DFT results

compound; symmetry; case; functional; energy difference ΔE with respect to the Pm arrangement having 46% dissimilar-atom pairs [meV/atom]
Ni2Fe2Co2Pd; Cm; R3m order with 0% unlike pairs; EAM (force field); -8.100